cubic Zr2C in Fd-3m; DFT (r2SCAN) (remark: metallic, and in good metals electrons carry most of the heat); electronic thermal conductivity κe at 300 K estimated using the Wiedemann-Franz law: 35 W m⁻¹ K⁻¹; Pugh's ductility index (B/G): 1.84; longitudinal wave velocity: 6.10 km/s; shear wave velocity: 3.42 km/s; mean sound velocity vm: 3.81 km/s; TD: 437 K; κ_min: 1.1 W m⁻¹ K⁻¹
Sc4Ru5In in P4/mmm; DFT (r2SCAN); real part of the dielectric function at 633 nm: 1.5; imaginary part of the relative permittivity at 633 nm: 8.4